First-principles data

At the HSE06 ΔSCF on r²SCAN+rVV10 geometries level, a surface Zn atom (bonded to 2 O, and to 2 Cl of the adsorbate; 1.3 Å above the adsorbate-free surface's top heavy atom) beside the adsorbed product of the step TiCl3* → TiCl2* + Cl* (earlier: TiCl4 dissociates at its bond to Cl) on clean wz-ZnO(10-10) surface (coverage = 0.75/nm2) (remark: its lab check passed, but had no case like this; the product may have lower forms) shows an EB(Zn 2p3/2) − EB(substrate Zn 2p3/2) of 1.78 eV.